r2SCAN+D3(BJ) gives the (101̄0) surface plane of AlIn₂N₃ [P3̄m1, trigonal] (13.6 Å thick) a work function of 5.10 eV. GGA-PBEsol predicts that the (100) surface plane of Rh₈Ru [I4/mmm, tetragonal] (12.0 Å thick) has a work function of 4.61 eV. r2SCAN+SOC gives the (100) surface plane of SnPd₅ [Cmmm, orthorhombic] (8.0 Å thick) a work function of 4.82 eV. GGA-PBEsol predicts that the (101̄0) surface plane of AlCu₂Ti [P6₃/mmc, hexagonal] (10.6 Å thick) has a work function of 3.99 eV. r²SCAN gives the (110) surface of La2NiGa6 [Fm-3m] (12.5 Å film) a work function of 3.93 eV. GGA-PBEsol predicts that the (010) surface of AgGa4Al3 [C2/m] (5.8 Å film) (remark: doubtful: the cells may differ in a second way, such as a distortion that only some of them made, so their differences needn't come from the stated change) has a work function of 4.30 eV. GGA-PBEsol gives substitutional I on the Te site (site 2 of 4) in a sheet of MoTaTe₄ (1/24 substitution) (remark: doubtful) a work function of 4.73 eV. r2SCAN+SOC gives the (100) surface of Rh3Pt7 [C2/m] (6.9 Å film) a work function of 4.71 eV. GGA-PBEsol gives the (100) surface of Hf2Ni2Au [P4/mbm] (6.9 Å film) a work function of 3.86 eV. HSE03+SOC predicts that the (010) surface plane of ZnPtSr [Pnma, orthorhombic] (8.9 Å thick) has a work function of 3.07 eV. GGA-PBEsol gives the (110) surface plane of AgAu₈Pd₂ [C2/m, monoclinic] (7.8 Å thick) a work function of 5.12 eV. LDA predicts that the (100) surface plane of AlTa₄Si [I422, tetragonal] (6.2 Å thick) has a work function of 3.86 eV. HSE predicts that the (100) surface plane of In₃ZnBa [I4mm, tetragonal] (7.1 Å thick) has a work function of 3.60 eV. HSE gives the (110) surface plane of In₅S₇ [C2/m, monoclinic] (3.6 Å thick) a work function of 4.90 eV. r²SCAN gives the (100) surface plane of Ti₂Sc₂Ge₂N [I4/mmm, tetragonal] (8.0 Å thick) a work function of 3.48 eV. AM05 gives the (101̄0) surface plane of RuNb₂ [P3̄m1, trigonal] (7.8 Å thick) a work function of 3.52 eV.